{"compound": "potassium silver carbonate", "space_group": "Pcca, #54", "method": "GGA-PBEsol", "bulk modulus B [GPa]": 37}
{"compound": "Sn2GaPtBa", "space_group": "I4mm, #107", "system": "Eu atom occupying a Ba lattice site, 1 in 5", "method": "GGA-PBEsol", "unit-cell parameter a [Å]": 4.730, "unit cell dimension c [Å]": 10.84, "average of the 17 shortest interatomic distances from the doping site [Å]": 3.581, "ΔV_atom/V_atom [%]": -1.270}
{"compound": "Al2Ni2Y", "space_group": "I4/mmm, #139", "method": "GGA-PBEsol", "elastic constant C33 [GPa]": 160.5, "elastic constant C44 [GPa]": 55.85, "ν_VRH": 0.349, "longitudinal sound speed in the polycrystalline material [km s⁻¹]": 5.633, "shear sound speed (polycrystalline) [km s⁻¹]": 2.710, "elastic-constant Debye temperature TD [K]": 360.7}
{"compound": "Ga2Pd9Ta", "space_group": "P4/mmm, #123", "system": "Hg atom occupying a Ga lattice site, 1 in 8", "method": "GGA-PBEsol", "density of states within about 0.4 eV of the Fermi energy [states/eV per atom]": 0.528}
{"compound": "stannite SnHgCu2Se4", "system": "Pb atom occupying a Sn lattice site, 1 in 5", "method": "DFT-LDA", "remark": "doubtful: it includes the strain energy of another functional's geometry", "substitutional energy [eV]": 0.48}
{"compound": "MoV4(0001) slab", "space_group": "R-3m, #166", "system": "13.0 Å film", "method": "GGA-PBEsol", "electron work function [eV]": 3.84}
{"compound": "Cr3PdN", "space_group": "R-3m", "system": "Ni substituting for Pd, 1 in 7", "method": "r²SCAN", "remark": "doubtful: it includes the strain energy of another functional's geometry", "substitutional energy [eV]": -1.32}
{"compound": "AlZn2LiO4", "space_group": "I-42m, #121", "system": "neutral Zn monovacancy, 40-atom cell, from the pure elements", "method": "r2SCAN+D3(BJ)-ATM", "formation enthalpy [eV]": 6.79}